DFT results

AlCu4PtCo (Pm, #6) / EAM (force field) / bulk modulus B_0 123 GPa